First-principles data

Task: estimate the TASK result for interstitial O near the interface of SiO2 on Si3N4 (0.5 Å into the amorphous SiO2 from interface 2, bonded to 2 Si at charge +2, bonded to 2 Si at charge -2) (remark: one site in one model; shallow levels aren't counted; includes a wider rearrangement of the stack; its depth differs with its charge).
Answer: stable charge state at the VBM of amorphous Si₃N₄ 1 e and q at E_F = E_CBM of amorphous Si₃N₄ -2 e